DFT results

At the HSE06 hybrid DFT level, interstitial C near the interface of SiO₂ on the polar faces of 4H-SiC (0.6 Å into the amorphous SiO2 from interface 2, the C face, (000-1), of 4H-SiC against SiO2, bonded to 1 C + 2 O at charge +2, bonded to 1 C + 1 H + 1 O + 1 Si at charge -2) (remark: one site in one model; this method missed its lab check) shows an isotropic C1̄3 hyperfine parameter of the atom with the largest spin population, charge -1 of 33.0 MHz.
At the RPBE on r²SCAN+rVV10 geometries level, a short-circuited TiN(111)/Hf₀.₅Zr₀.₅O₂(001)/TiN(111) capacitor with a polar Pca2_1 film and Ti-terminated electrodes (8 cation planes thick, ordered alloy, rock-salt TiN strained to fit the film, abrupt single-domain model, polarization counted from cubic fluorite, with 1 O removed for each outermost cation at its top interface, polarized away from the top interface) (remark: not checked against measurements; the film became distorted at an interface) shows an out-of-plane electric field E_film (negative if opposed to the polarization P) of -2.9 MV/cm.
According to HSE06 (relaxed in HSE06), V_O in a-Ga-Zn-O (Ga:Zn = 1:2) (28 sampled sites that can trap electrons, Fermi level at the conduction band minimum) (remark: a learned potential made the glass; not checked against measurements) has a percentage of sites with q = 0 as the lowest-energy charge state of 86 % and a percentage of sites with q = +2 as the lowest-energy charge state of 14 %.
At the LAK on r²SCAN geometries level, an O atom (bonded to 3 Ga; 2.60 Å from the defect) at interstitial H (charge -1; as H on metal; nearest metals Ga at 1.5 Å, Ga at 2.9 Å, Ga at 2.9 Å, Ga at 3.0 Å and Ga at 3.0 Å) in amorphous Ga2O3 (remark: such values missed their lab check; a learned potential made the glass; usually not the lowest form at this charge; includes a lasting rearrangement of the glass) shows a ¹⁷O quadrupolar coupling constant C_Q of 6.26 MHz.
According to rev-vdW-DF2, S in place of one Rh atom 3.7 Å below the Rh(100) surface has a signed vertical distance of S above the clean slab's top atoms of -3.64 Å, a displacement Δr of S from its nominal lattice site of 0.53 Å, a S–Rh nearest-neighbour distance of 2.34 Å, an atoms-in-molecules (AIM) charge of sulfur of -0.27 e and a maximum host-atom displacement of 0.07 Å.
At the a mean-field microkinetic model on r²SCAN+rVV10//rev-vdW-DF2 (worse than guessing on published processes) level, thermal ALD of Ru on Ru(0001) using RuCl₄ and SiH(CH₃)₃ (doses: 10 Pa for 2 s then 100 Pa for 10 s, with 5 s purges) (remark: this model missed its lab check; the precursor may be bound too weakly, as this method favours another spin; no growth of Ru, with solid C favoured; that may be false, as this functional puts deposition too far uphill) shows a net Ru GPC at 100 °C of 0.00 atoms/nm², a net Ru GPC at 200 °C of 0.00 atoms/nm² and a net Ru GPC at 300 °C of 0.00 atoms/nm².
According to GGA-PBEsol, Zn/Ti co-substituted wurtzite AlN with cation-site fractions of 16.7% Zn and 16.7% Ti ((0001) film at -2% biaxial strain, one quasi-random Al32Zn8Ti8N48 cell, single domain) (remark: the same calculation in r2SCAN+rVV10 missed its lab check) has a d33,eff of a clamped film along the film normal of 3.51 pm/V.
At the HSE06-D3//r²SCAN+rVV10 level, clean amorphous HfO₂ with adsorbed HF (coverage 0.84 per nm², intact) (remark: not checked against measurements; one small patch, and a learned potential made the glass; at best metastable, as a reacted form is lower in r2SCAN+rVV10) shows an adsorption energy E_ads (negative = exothermic) of -0.70 eV.
At the harmonic transition-state theory on RPBE//rev-vdW-DF2 level, the reaction HCN* → CN* + H* on Ir(211) shows a log₁₀ of the forward rate constant kf (s⁻¹) at 200 °C of 5.0, a log₁₀ of the forward rate constant kf (s⁻¹) at 300 °C of 6.3, a log₁₀ of the forward rate constant kf (s⁻¹) at 400 °C of 7.2, a base-10 logarithm of the per-site reverse rate constant in s⁻¹ at 300 °C and unit coverages of 5.0 and a log10 of the reactive sticking coefficient at 300 °C of 0.0.
According to r²SCAN+rVV10, (Lu, Nb):ZrO₂, antipolar orthorhombic Pbca, Lu/(all cations) = 12.5%, Nb/(all cations) = 12.5% (stress-free, one quasi-random Zr24Lu4Nb4O64 cell) has a cell volume normalised by the number of cation sites of 33.58 Å³.
According to r²SCAN+rVV10, the reaction Si-O + HF → Si-F + H-O of one molecule with one Si-O bond in amorphous Al2SiO5 (mean over 2 typical bonds) (remark: barely checked against measurements; a learned potential made the glass; probably about 0.2 eV too low, to judge by coupled cluster on molecules; the search is unsure in glasses with a metal; the molecule may have easier ways to react; at some sites it includes a lasting rearrangement of the glass) has a reaction barrier measured from the free molecule and the empty glass of 0.93 eV.
According to DD-RSH-CAM, a Mg interstitial (Mgᵢ) in 2H-MoSe₂ (remark: a further charge may be stable; a lower state may be missing; this method missed its lab check) has a maximum stable charge state of 2 e and a lower limit of the stable charge states of 0.00 e.
According to LAK ΔSCF on r²SCAN geometries, an In atom (neighbours O at 2.08, 2.09, 2.12 and 2.50 Å; H at 1.92 Å; nearest metal Ga at 3.21 Å; 1.92 Å from the defect) at an O vacancy holding one H (charge +1; as H on metal; the missing O was bonded to 3 In; nearest metals In at 2.2 Å, In at 2.2 Å, In at 3.0 Å, Zn at 3.2 Å and In at 3.7 Å) in a-InGaZnO₄ (low density, 4.75 g/cc) (remark: not checked against measurements; a learned potential made the glass; without the cell's charged background, about 0.2 eV higher per unit of positive charge) has a core-electron binding energy shift ΔCEBE of In 3d from the In mean in the defect-free film of 0.34 eV.
At the PBE0-D3(BJ)//ωB97X-D3(BJ) level, dissociative electron attachment to gas-phase Ga(SiH₃) giving SiH₃⁻ and Ga (remark: not checked against measurements) shows a 0 K thermochemical limit for the reaction of 0.92 eV.
According to transition-state theory on r²SCAN+rVV10, the reaction O-[C3H9Si]* + HfCp2Me2 → O-Hf(C5H5)2Me* + [C3H9Si]Me (HfCp2Me2 = bis(cyclopentadienyl)dimethylhafnium) at a full inhibitor layer of (dimethylamino)trimethylsilane (bound by SiMe3(NMe2) + H* → SiC3H9* + C2H7N; 2.8 per nm²) on amorphous SiO2 with 4.1 OH per nm² (1.45 nm² cell, gas at 10 Pa) (remark: not checked against measurements; a higher saddle may lie on the way; from a constrained structure, not a true saddle; one patch of a glass that a learned potential made; the slab has a lower form; with estimated vibrations) has a log10 of the frequency factor for reaction of the adsorbed molecule in s⁻¹ at 250 °C of 12.1 and a base-10 logarithm of the unimolecular rate constant from the adsorbed state in s⁻¹ at 250 °C of -16.7.
At the r²SCAN+rVV10//rev-vdW-DF2 level, CN adsorbed on the Mo(111) surface (remark: the same calculation in rev-vdW-DF2 missed its lab check) shows a ΔE_form with CH₄, NH₃ and H₂ gases as the energy reference of 0.77 eV.
According to RPBE//rev-vdW-DF2, the reaction Ni(PF3)4(g) + 1/2 Si2Cl6(g) + 3/2 H2(g) → NiSi(s) + 4 PF3(g) + 3 HCl(g) (remark: this method missed its lab check, putting depositions too far uphill) has an electronic energy of reaction of 2.52 eV, a ΔG_rxn (200 °C, each gas at 1 bar) of -0.71 eV, a ΔG_rxn (300 °C, each gas at 1 bar) of -1.32 eV and a ΔG_rxn (400 °C, each gas at 1 bar) of -1.93 eV.
According to r²SCAN+rVV10 on rescaled r²SCAN geometries, H trapped at a vacancy of Ni in orthorhombic Ni₂Si (Pnma) (the lowest of the inequivalent Ni sites, H next to 2 Ni and 1 Si, including the vacancy's formation, H taken from H2 gas, removed Ni referred to the pure element) (remark: not checked against measurements) has a dissolution energy neglecting zero-point vibrations of 1.81 eV and a solution energy including r2SCAN zero-point energy of 1.86 eV.
At the r²SCAN+rVV10 on r²SCAN geometries level, the recoil ejection of SiF from the surface of H/Si(111) (initially one H atop each surface Si) with 2.6 × 10¹⁴ cm⁻² of the H replaced by F (kick along the outward normal to the group SiF as a whole, which has 3 Si-Si bonds to the surface and whose Si lies 1.62 Å below the highest atom, 1.15 nm² cell at 0 K) (remark: the same calculation in r2SCAN missed its lab check on differences between elements' cohesive energies) shows a frozen-fragment dissociation energy for loss of neutral SiF of 6.45 eV.
According to transition-state theory on r²SCAN+rVV10, the reaction Si-N + HF → Si-F + H-N of one molecule with one Si-N bond in amorphous-phase Si₄O₅N₂ (at one 1.62 Å bond picked for a low transition state, with the attacked Si bonded to 3 N and 1 O, and the leaving N to 2 Si at an angle of 142° to the bond) (remark: not checked against measurements; a learned potential made the glass; the highest of 3 saddles; rough, as the saddle's unstable mode wasn't resolved; the attacked bond doesn't fully break; a higher saddle may lie on the way; no tunnelling or back reaction) has a log10(A/s⁻¹) at 900 °C (ZPE term included in A) of 12.2.
According to HSE06 ΔSCF on r²SCAN geometries, an O atom (neighbours Ga at 1.82 Å (which has 4 O), In at 2.14 Å (5 O), In at 2.19 Å (5 O)) in In-Ga-O in the amorphous phase (In:Ga at. ratio 3:1) (defect-free, quenched sample 3) (remark: not checked against measurements; a learned potential made the glass) has a core-electron binding energy shift ΔCEBE of O 1s from the O mean in the defect-free film of 0.19 eV.
At the rev-vdW-DF2 level, the reaction SiBr2Cl* → SiBr2* + Cl* on Si-terminated TiSi(210) (axes b < c < a) (remark: this method missed its lab check) shows a transition-state energy relative to the adsorbed reactant of 0.18 eV.
At the r²SCAN+rVV10 level, a free-standing (001) film of 6 cation layers cut from polar orthorhombic (Pca21) ZrO2 (polar axis c, 1×2 cell, with 1 × (F⁻ added on the positive face and O replaced by F on the negative face) per 53 Å² cell) (remark: not checked against measurements; includes the effect of the field from its faces' net charge; rough, as the bare film leaves this phase) shows an energy of reaction of HF with the clean slab to give surface charges and H₂O, per charge pair (negative if downhill) of -2.074 eV.
At the PBE0-D3(BJ)//ωB97X-D3(BJ) level, gaseous MoBr2(CO) (name: dibromo(carbonyl)molybdenum) (remark: not checked against measurements) shows a vertical IE of 8.45 eV, an IE_ad of 8.07 eV, a vertical electron affinity EA_v of 2.21 eV, an electron affinity E(optimized neutral) − E(optimized anion) of 2.53 eV and an anion vertical detachment energy of 2.78 eV.
At the ωB97M-V/SMD//B3LYP-D4 level, the aqueous cleavage of the Si-O bond of Si(C2H5)(OH)2-OSiH3 (a cluster model of a low-k film or a silane's monolayer) by F⁻ (3 further explicit waters, etchant at 1 mol/L, associative path) (remark: this method missed its lab check) shows a Gibbs energy change ΔG for forming the prereaction complex from the separated reactants at 25 °C of 23.7 kJ mol⁻¹, a ΔG‡(TS1) vs. separated reactants (Si–F formation, 25 °C) of 58.7 kJ mol⁻¹, a Gibbs free energy of the intermediate (adduct) relative to the separated reactants at 25 °C of 45.4 kJ mol⁻¹, a G_rel(TS2) at 25 °C (Si–O bond rupture, isolated reactants = 0) of 67.7 kJ mol⁻¹ and a relative free energy of the product complex (PC) at 25 °C, with the sum of the isolated reactants set to zero of 37.2 kJ mol⁻¹.
At the rev-vdW-DF2 level, an ordered monolayer of the aminosilane C22H49NSi (O-H* + R-SiMe2(NMe2) → O-SiMe2R* + HNMe2, R = octadecyl) on 4H-SiC(0001), with one OH on each top Si atom (3.05 molecules per nm², 1 per cell) (remark: this kind of calculation missed its lab check; on the hexagonally stacked one of this polytype's two terraces; such tilts were far too large) shows an off-normal tilt of the molecular chains of 53 °.
According to r²SCAN on HSE06 geometries, a defect pair of Al at the Si position and a H interstitial (Al_Si–Hᵢ) in beta-Si₃N₄ (P6₃/m) (charge -1, spin 1/2, about Cs symmetry, nucleus: N with 2 Si at 1.70 Å and 1 Al at 1.84 Å, 2.37 Å from the atom with the most spin) (remark: this charge is never the stable one; the sign means little, as η is near 1) has a ¹⁴N quadrupole coupling constant e²qQ/h of -1.48 MHz.
At the scalar-relativistic r²SCAN level, an isolated pair of neutral Ca and Tl atoms (lowest electronic state found, head-on collision, by centre-of-mass energy) (remark: not checked against measurements; lacks spin-orbit coupling, which matters here) shows a minimum interatomic separation R_min in a collision at 1 eV of 2.286 Å, a minimum interatomic separation R_min in a collision at 3 eV of 2.083 Å, a minimum interatomic separation R_min in a collision at 10 eV of 1.781 Å, a minimum interatomic separation R_min in a collision at 30 eV of 1.476 Å and a minimum interatomic separation R_min in a collision at 100 eV of 1.150 Å.
At the r²SCAN-D4//ωB97X-D3(BJ) level, the gas-phase dissociative ionization e⁻ + Ag(O2CH) → Ag⁺ + O2CH + 2 e⁻ (remark: not checked against measurements) shows a 0 K thermochemical limit for the reaction of 10.64 eV.
At the harmonic transition-state theory on optB88-vdW//rev-vdW-DF2 level, the decomposition of chemisorbed or physisorbed CHNH₂ to surface-bound CNH₂ and H on Al/Ir-terminated IrAl(110) (remark: the same calculation in rev-vdW-DF2 missed its lab check on barriers) shows a log₁₀ of the forward rate constant kf (s⁻¹) at 200 °C of 3.1, a log₁₀ of the forward rate constant kf (s⁻¹) at 300 °C of 4.8, a log₁₀ of the forward rate constant kf (s⁻¹) at 400 °C of 6.0 and a base-10 logarithm of the per-site reverse rate constant in s⁻¹ at 300 °C and unit coverages of 1.4.
According to r²SCAN-D4//ωB97X-D3(BJ), dissociative ionization of gaseous AlCl(AsH₃) by electron impact to give AlCl + AsH₃⁺ + 2 e⁻ (remark: not checked against measurements) has a 0 K thermochemical limit for the reaction of 9.81 eV.
According to ωB97X-D3(BJ), gaseous Ni(CNMe) (name: (methyl isocyanide)nickel) has a ZPVE of 1.286 eV, a lowest harmonic vibrational wavenumber of 98 cm⁻¹ and a highest harmonic frequency ω_max of 3146 cm⁻¹.